{"formula": "Al8Pt2Rh5Ir", "sg": "Fmmm", "xc": "MS-PBEl", "near-Fermi-level density of states (DOS, window half-width ≈ 0.4 eV) [states/eV per atom]": 0.286}
{"formula": "ZrTiNb2N4", "sg": "P3m1", "case": "neutral N vacancy (next to 3 Nb and 3 Zr), 32-atom cell", "xc": "r²SCAN+SOC", "near-Fermi-level density of states (DOS, window half-width ≈ 0.4 eV) [states/eV per atom]": 0.349}
{"formula": "CoMnB2", "sg": "Pmc21", "xc": "BEEF-vdW", "near-Fermi-level density of states (DOS, window half-width ≈ 0.4 eV) [states/eV per atom]": 0.679, "spin polarisation near the Fermi level [%]": -36.59, "max. atomic spin moment ms [Bohr magnetons]": 1.842}
{"formula": "face-centered cubic Ag", "case": "Al(Ag) center, 1 out of 27", "xc": "r²SCAN+D3(BJ)", "remark": "doubtful", "near-Fermi-level density of states (DOS, window half-width ≈ 0.4 eV) [states/eV per atom]": 0.306}